r2SCAN run on tetragonal TiCuAg [No. 129] finished: interband ε2 (3 eV) = 12, interband ε2 (5 eV) = 6.1
r2SCAN+rVV10 run on monoclinic Y4SbAsTe2 [No. 10] finished: interband ε2 (0.5 eV) = 8.5, interband ε2 (0.75 eV) = 7.0, interband ε2 (1 eV) = 6.0, interband ε2 (1.25 eV) = 3.7, interband ε2 (1.5 eV) = 2.6, interband ε2 (2 eV) = 4.2
r2SCAN run on tetragonal Sr2Pt3CuSb4 [No. 115] finished: interband ε2 (3 eV) = 10, interband ε2 (5 eV) = 7.6
r2SCAN run on YMg2Zn9 [R-3m] finished: interband ε2 (3 eV) = 17, interband ε2 (5 eV) = 3.7
r2SCAN run on FeRh2Pt [P4/mmm] finished: interband ε2 (3 eV) = 16, interband ε2 (5 eV) = 5.2
r2SCAN run on La2Rh4InSn3 [P-4m2] finished: interband ε2 (0.5 eV) = 70, interband ε2 (0.75 eV) = 50, interband ε2 (1 eV) = 30, interband ε2 (1.25 eV) = 20, interband ε2 (1.5 eV) = 14, interband ε2 (2 eV) = 15
r2SCAN run on YMgZn10 [Pmmm] finished: interband ε2 (0.5 eV) = 59, interband ε2 (0.75 eV) = 58, interband ε2 (1 eV) = 44, interband ε2 (1.25 eV) = 33, interband ε2 (1.5 eV) = 29, interband ε2 (2 eV) = 28
r2SCAN run on tetragonal Cu4Au4Ga [No. 139] finished: interband ε2 (3 eV) = 7.7, interband ε2 (5 eV) = 5.3
r2SCAN run on tetragonal Sr2Ir3PdSi4 [No. 115] finished: interband ε2 (0.5 eV) = 78, interband ε2 (0.75 eV) = 57, interband ε2 (1 eV) = 44, interband ε2 (1.25 eV) = 37, interband ε2 (1.5 eV) = 24, interband ε2 (2 eV) = 9.9
r2SCAN run on orthorhombic Sc3Mg2Ru [No. 65] finished: interband ε2 (0.5 eV) = 79, interband ε2 (0.75 eV) = 52, interband ε2 (1 eV) = 28, interband ε2 (1.25 eV) = 20, interband ε2 (1.5 eV) = 22, interband ε2 (2 eV) = 21
r2SCAN run on tetragonal Ag2CuSiSe4 [No. 82] finished: interband ε2 (3 eV) = 2.4, interband ε2 (5 eV) = 7.8
r2SCAN run on hexagonal Sc3IrIn3Si2 [No. 189] finished: interband ε2 (0.5 eV) = 9.3, interband ε2 (0.75 eV) = 7.1, interband ε2 (1 eV) = 16, interband ε2 (1.25 eV) = 19, interband ε2 (1.5 eV) = 20, interband ε2 (2 eV) = 20